Computed values

CNH2* dissociation to CNH* + H* on the Ti5Si3(0001) surface exposing both Si and Ti was studied in rev-vdW-DF2 (remark: the program warned about an electronic state; the barrier may be too low, as DFT didn't follow the whole path), where its stretched N-H bond length in the TS geometry (bond breaking) equals 1.39 angstrom, its ν‡ (magnitude of the imaginary frequency, fixed slab) equals 912 cm^-1, its q_ads(TS), net Bader charge equals -1.36 e and its zero-point energy correction to the forward activation energy equals -0.24 eV.

Within RPBE, B on C's site next to a vacancy of C in rock-salt TiC (Fm-3m) (in the lowest form on its migration path) (remark: a rival form or path lies close; not checked against measurements) is found to have a lowest eigenvalue of the elastic dipole tensor (positive for lattice expansion) of 4.0 eV, a second-largest principal component of the elastic dipole tensor (positive if the defect expands the lattice) of 4.6 eV and a largest principal value of the elastic dipole tensor (positive for lattice expansion) of 5.8 eV.

Within rev-vdW-DF2, the loss of one Br atom from adsorbed BHBr2 to the Mo(321) surface, leaving BHBr* and Br* (remark: not checked against measurements) is found to have a ΔE_r (each adsorbed species calculated separately) of -1.12 eV.

A Si atom (in C5H13O2Si; bonded to 2 O and C, and to N of the surface) of the adsorbed product of the step N-H* + Si(nPr)(OMe)3 → N-Si(nPr)(OMe)2* + MeOH on (0001) surface of β-Si3N4 with NH2 and NH coverages of 6.0 and 6.0 nm⁻² (0.67 nm⁻² coverage) was studied in PBEsol ΔSCF on r2SCAN+rVV10 geometries (remark: its lab check passed, but had no case like this; the product may have lower forms), where its silicon 2p3/2 ionisation energy referred to the adsorbate-free surface's vacuum level after calibration against a single measured line equals 105.47 eV and its binding energy offset of the silicon 2p3/2 photoemission peak from the substrate's own peak equals 0.92 eV.

A C atom (in C9H24HfN3; bonded to 3 H and C; one of 3 alike) of the adsorbed product of the step O-H* + Hf(NEtMe)4 → O-Hf(NEtMe)3* + HNEtMe on am-SiO2 with a surface OH concentration of 4.1 per nm² (0.69 nm⁻² coverage) was studied in r2SCAN ΔSCF on r2SCAN+rVV10 geometries (remark: not checked against measurements; one small patch, and a learned potential made the glass; the surface is metastable, as it has a lower form; the product may have lower forms), where its C 1s core-level shift vs. C bound to 3 H and another C in gas-phase TEMAH equals 0.16 eV, its initial-state part of the C 1s shift (relative to C bonded to 3 H and C in gaseous Hf(NEtMe)4) equals 0.76 eV and its final-state (screening) part of the C 1s shift (relative to C bonded to 3 H and C in gaseous Hf(NEtMe)4) equals -0.60 eV.

The Ti interstitial in c-silicon (net spin moment: 2 μB for charge +2, 3 μB for charge +1) was studied in r2SCAN meta-GGA (remark: one charge would lose its carrier to a band; this level is far from its measurements; this method missed its lab check), where its (+/2+) charge transition level above the VBM equals -0.11 eV and its (+/2+) charge transition level below the CBM equals 0.88 eV. Experiment gives Si (Fd-3m) a defect level above the valence band of 0.27 eV (for Ti, double donor (+/++), interstitial) and a defect level above the valence band of 0.28 eV (for Ti, double donor, interstitial).

a single Ir adatom on Cu(110) under 1.5% of biaxial tension was studied in r2SCAN+rVV10 (remark: the adatom is metastable, as it's lower once it enters or rearranges the surface), where its nearest-neighbor Cu distance at the lowest-energy site equals 2.40 angstrom, its height above the topmost atom of the clean surface at the most stable adsorption site equals 1.14 angstrom, its QTAIM (Bader) charge at the minimum-energy site equals -0.56 e and its adatom local spin magnetic moment, magnitude, by Hirshfeld analysis at the energetically most favorable site equals 0.28 Bohr magnetons.

Within ωB97M-V/C-PCM//B3LYP-D4, OH⁻ attack on a VO(OH)2-OVO(OH)2 cluster representing V2O5 with V–O bond rupture in aqueous medium (3 extra explicit H2O, [etchant] = 1 M, hydrolysis pathway) (remark: this method missed its lab check; the change with temperature is unreliable; the metal has fewer neighbors than in many solids, so may react far more easily than its film; the metal may hold too few waters; ωB97M-V's barriers on metals are below measured ones; forms with a further bridge, which can be much lower, were left out) is found to have a log10 of the per-bond transition state theory rate in s⁻¹ at 80 °C in 1 M etchant of 7.7.

An O atom (bonded to 2 In and 1 Ga; 3.82 Å from the defect) at interstitial H (charge +1; as a hydroxyl; nearest metals In at 2.5 Å, In at 2.5 Å, Zn at 2.6 Å, In at 2.7 Å and In at 2.7 Å) in amorphous InGaZnO4 of low density (4.75 g/cm³) was studied in LAK on r2SCAN geometries (remark: such values missed their lab check; a learned potential made the glass), where its ¹⁷O quadrupole coupling C_Q (eQV_zz/h) equals 4.24 MHz.

A Hf atom (bonded to 6 O at 2.04 to 2.43 Å; 3.2 Å into the amorphous HfO2 from the electrode's outer plane) in a stack of W(110)/a-HfO2/W(110) stack with 6.2 extra O atoms per nm² was studied in PBEsol ΔSCF on r2SCAN geometries (remark: atoms' shifts narrowly missed their lab check; one small model of the interface; the stack has a lower, rebuilt form; a final state screened by an electron from the metal, up to 1 eV under the poorly screened one; the oxide's binding energies are probably too high), where its shift in Hf 4f core-electron binding energy (CEBE) on going from HfF4 gas (vacuum-level zero) to the solid (Fermi-level zero) equals -8.28 eV.

TiHI3(a) + H(a) → TiI3(a) + H2(a) on Al3Ti(110) (Al-terminated) was studied in harmonic transition-state theory on RPBE//rev-vdW-DF2 (remark: the saddle is only one stage's, and another may be higher; DFT didn't follow the whole path), where its log10(k_f/s⁻¹) at 200 °C, per site at unit coverages equals 6.9, its log10(k_f/s⁻¹) at 300 °C, per site at unit coverages equals 8.2, its log10(k_f/s⁻¹) at 400 °C, per site at unit coverages equals 9.2 and its base-10 logarithm of the per-site reverse rate constant in s⁻¹ at 300 °C and unit coverages equals 6.5.

Within LAK on r2SCAN geometries, an O atom (bonded to 2 In and 1 Ga; 3.19 Å from the defect) at interstitial H (charge -1; as H on metal; nearest metals Ga at 1.7 Å, In at 2.0 Å, Ga at 3.3 Å, In at 3.3 Å and In at 3.4 Å) in a-InGaO (In:Ga = 1:1) (remark: such values missed their lab check; a learned potential made the glass; usually not the lowest form at this charge) is found to have a ¹⁷O quadrupole coupling C_Q (eQV_zz/h) of 3.93 MHz.

gaseous Ir(EtCp)(CO) (name: carbonyl(ethylcyclopentadienyl)iridium) was studied in r2SCAN-D4//ωB97X-D3(BJ) (remark: not checked against measurements; a ground state's spin is unsure), where its vertical IP equals 7.05 eV, its adiabatic ionization potential equals 6.82 eV, its EA_v equals 1.24 eV and its electron affinity (adiabatic) equals 1.59 eV.

Within rev-vdW-DF2, the reaction SiCl3I* → SiCl2I* + Cl* on Si-terminated C54-TiSi2(111) (remark: not checked against measurements) is found to have a ΔE_r (each adsorbed species calculated separately) of -0.89 eV.

the gas-phase dissociation AlH(OMe)2 → AlH(OMe) + OCH3 was studied in B2GP-PLYP-D3(BJ)//ωB97X-D3(BJ) (remark: not checked against measurements), where its BDE at 0 K equals 4.94 eV.

Within LAK on r2SCAN geometries, a Ga atom (bonded to 4 O at 1.80 to 1.89 Å) (the 3rd highest in coupling of 4 such) in amorphous 1:3:2 indium-gallium-zinc oxide (sample 4, generated by quenching, no defect introduced) (remark: such values missed their lab check; a learned potential made the glass) is found to have a C_Q (e²qQ/h) of ⁷¹Ga of -18.2 MHz.

Within B3LYP-D4/C-PCM, the second transition state in the aqueous cleavage of the Si-O bond of Si(OSi(OH)3)(OH)2-OSi(OH)3 (a cluster model of SiO2) by HF with H3O⁺ (3 further explicit waters, etchant at 1 mol/L, its parts already together, associative path; at this point: H transfer) is found to have an internuclear distance of the scissile Si–O bond to the leaving group of 1.661 angstrom and a modulus of the imaginary frequency ω_i of 478 cm^-1.

gas-phase elimination of an atomic bromine anion from FeOBr⁻ to leave FeO was studied in ωB97M-V//ωB97X-D3(BJ) (remark: not checked against measurements; the double hybrid and the other functionals disagree), where its dissociation energy at 0 K equals 2.87 eV.

A Hf atom (bonded to 4 N, and to 2 O of the surface) of intact adsorbed Hf(NMe2)4 on pristine (-111) facet of m-HfO2 (0.76 nm⁻² coverage) was studied in PBEsol ΔSCF on r2SCAN+rVV10 geometries (remark: its lab check passed, but had no case like this; its calibration, in a metal, may not carry over; less sure for a transition metal in a compound), where its hafnium 4f7/2 ionisation energy referred to the adsorbate-free surface's vacuum level after calibration against a single measured line equals 20.29 eV.

Cu (single atom) / free-standing pristine 1L InSe (at its adsorption site) was studied in r2SCAN+rVV10, where its Bader partial charge of copper equals 0.30 e, its nearest-neighbour Cu–Se distance equals 2.38 angstrom and its nearest-neighbour Cu–In distance equals 2.76 angstrom.

The reaction Al-O + H2 → Al-H + H-O of one molecule with one Al-O bond in amorphous Al2O3 network (site-averaged over 3 representative bonds) was studied in rev-vdW-DF2 on r2SCAN+rVV10 geometries (remark: barely checked against measurements; a learned potential made the glass; probably about 0.2 eV too low, to judge by coupled cluster on molecules; the search is unsure in glasses with a metal; many such bonds gave no path; at some sites the attacked bond doesn't fully break; at some sites a higher saddle may lie on the way), where its transition-state energy relative to the gas-phase molecule and pristine glass equals 2.75 eV.

Within PBE0-D3(BJ)//ωB97X-D3(BJ), the gas-phase dissociation Ru(CO)3(thf) → Ru(CO)3 + THF (thf: tetrahydrofuran) (remark: not checked against measurements) is found to have a BDE at 0 K of 1.23 eV.

Within r2SCAN-D4//ωB97X-D3(BJ), the WCl5⁻ + SH channel of dissociative attachment to WCl5(SH) in the gas phase (remark: not checked against measurements) is found to have a thermochemical reaction threshold ΔE(0 K) of -1.52 eV.

The reaction Zr* + 4 F* + PMe3(g) → Zr vacancy + ZrF4(PMe3)(g) at a top Zr atom (originally bonded to already come out onto the surface, 6.4 Å from its site, and has 6 F) on F-covered monoclinic ZrO2(-111), 18.0 F atoms/nm² (1.33 nm² supercell with the surface rebuilt) was studied in rev-vdW-DF2//r2SCAN+rVV10 (remark: not checked against measurements; the surface has many rebuilt forms, and lower ones may exist; the surface is metastable, as it has a lower form), where its overall energy of reaction per atom etched equals 1.22 eV.

A Zn substitutional on Ga in β-gallium oxide (C2/m) (charge state -1, at the Ga site coordinated by 6 O at 1.94–2.07 Å) was studied in r2SCAN meta-GGA (remark: such values missed their lab check), where its initial-state O 1s core-level binding-energy shift relative to the perfect crystal, averaged over 3 atoms 2.0 Å from the defect center equals -0.80 eV, its initial-state chemical shift of the oxygen 1s binding energy for one atom 2.1 Å from the centre of the defect, referenced to the perfect lattice equals -0.69 eV and its initial-state O 1s core-level binding-energy shift relative to the perfect crystal, averaged over 2 atoms 2.2 Å from the defect center equals -0.72 eV.

A Zn atom (with a share of the trapped electrons; neighbours O at 2.02, 2.05 and 2.12 Å; nearest metal Ga at 2.34 Å; 1.62 Å from the defect) at an O vacancy (charge 0; the missing O was bonded to 1 Ga and 2 Zn; nearest metals Ga at 1.5 Å, Zn at 1.6 Å, Zn at 2.6 Å, Ga at 2.9 Å and Zn at 3.7 Å) in amorphous 1:3:6 indium-gallium-zinc oxide was studied in r2SCAN ΔSCF (remark: not checked against measurements; a learned potential made the glass; includes a lasting rearrangement of the glass), where its Zn 2p binding energy relative to the average for zinc in the defect-free film equals 0.06 eV.

the gas-phase dissociative electron attachment e⁻ + SiMe3(vinyl) → SiMe3 + C2H3⁻ was studied in ωB97M-V//ωB97X-D3(BJ) (remark: not checked against measurements), where its thermochemical reaction threshold ΔE(0 K) equals 3.66 eV.

Within ωB97X-D3(BJ), gaseous CF3CH2CF3⁺ (doublet, cation of: 1,1,1,3,3,3-hexafluoropropane) is found to have a minimum Hirshfeld atomic charge q(F) of -0.04 e, a Hirshfeld charge of the most positive fluorine atom of 0.07 e, a Hirshfeld charge of the least positive C atom among those carrying no H of 0.23 e, a maximum Hirshfeld charge on a single C atom with no attached H of 0.37 e, a Hirshfeld charge of the CH2 group of 0.28 e and a lowest Hirshfeld spin population on a single F atom of 0.00.

the loss of one H atom from adsorbed (CH3)3CNH2 to the W(110) surface, leaving CH3C(CH2)(CH3)NH2* and H* was studied in RPBE//rev-vdW-DF2 (remark: not checked against measurements), where its ΔE_r (each adsorbed species calculated separately) equals -0.38 eV.

Within ωB97M-V//ωB97X-D3(BJ), the gas-phase dissociation IrCp(thf)⁺ → IrCp⁺ + THF (thf: tetrahydrofuran) (remark: not checked against measurements) is found to have a dissociation energy at 0 K of 2.31 eV.

HCl on Si-terminated CoSi2(111) was studied in r2SCAN+rVV10//rev-vdW-DF2 (remark: the same calculation in rev-vdW-DF2 missed its lab check), where its E_ads (negative if bound) equals -0.22 eV.

A Zn atom (bonded to 4 O at 1.92 to 2.02 Å) in amorphous Ga-Zn oxide (Ga:Zn = 1:1) (defect-free, quenched sample 2) was studied in HSE06 on r2SCAN geometries (remark: such values missed their lab check; a learned potential made the glass), where its zinc-67 quadrupolar coupling C_Q equals -12.5 MHz.